compound	space group	theory	E_form [eV/atom]
PdAs2	C2/c	LAK	-0.3
BeZnTeSe	P1	r2SCAN+D3(BJ)-ATM+SOC	-0.6